First-principles data

We ran B3LYP on rhombohedral As (remark: it relaxed far from the starting structure) and found that its calculated bandgap energy is 2.77 eV. In the lab, As (amorphous) shows a band gap of 1.18 eV (300 K).